Calculated properties

the Hf-Ni-Cu compound HfNi4Cu (F-43m) was studied in r2SCAN, where its electron-phonon coupling parameter equals 0.175 and its electronic MFP λe (T = 300 K) equals 8.875 nm.

the V-Ni compound VNi2 (Immm) (fixed MoNi2 cell) was studied in r2SCAN, where its electron-phonon coupling parameter equals 0.542 and its electronic MFP λe (T = 300 K) equals 3.707 nm.

Within r2SCAN, copper nickel antimonide (CuNiSb) (F-43m) is found to have an electron-phonon coupling parameter of 0.346 and an electronic MFP λe (T = 300 K) of 10.70 nm.

the Ta-Nb compound TaNb3 (P2/m) was studied in r2SCAN, where its electron-phonon coupling parameter equals 1.366 and its electronic MFP λe (T = 300 K) equals 2.318 nm.